When Zn2SnSiO6 (R3) (+3.38% shear strain between [0001] and [1-100]) is calculated with r²SCAN, the theoretical E_g is 2.42 eV.
We ran r²SCAN on NaMnBi (P4/nmm) (+1.5% biaxial strain in the (110) plane, other dimensions held) and found that its harmonic mean of the directional hole effective masses is 0.243 m₀, its maximum local spin moment is 4.214 Bohr magnetons, its E(ε) − E(0) is 2.785 meV atom⁻¹ and its mean biaxial stress (tension positive) is 0.901 GPa. Experiment gives unstrained NaMnBi (PbFCl type, P4/nmm) an ordered moment of 4.58 μB (for Mn, extrapolated to 0 K).
When Pb6SSe5 (Cm) is calculated with revTPSS, the average electron effective mass is 0.25 m₀.
When ScGe2SbTe5 (P3m1) (-0.75% biaxial strain in the (0001) plane) is calculated with rev-vdW-DF2, the volume per atom is 28.9 Å³/atom.